Q: What does DFT-PBEsol give for GdScO3 in Pnma (+1.6% uniaxial strain along [010])?
A: The electron band mass is 3.62 m0.

Q: What does PBE+D3(BJ) give for ZrHf2S6 in P-3m1 (ε_[1-100] = +0.75%, uniaxial)?
A: The average transverse strain is -0.127 %.

Q: What does DFT (r2SCAN) give for HfSn2GeO8 in Pmmm?
A: The calculated bandgap energy is 1.97 eV.

Q: What does B3LYP give for In3Sb2As in P3m1 ([0001]–[11-20] shear strain: +1.5%) (remark: doubtful: the run may have ended in a false, metastable or unconverged electronic or spin state)?
A: The calculated minimum direct band gap is 0.515 eV.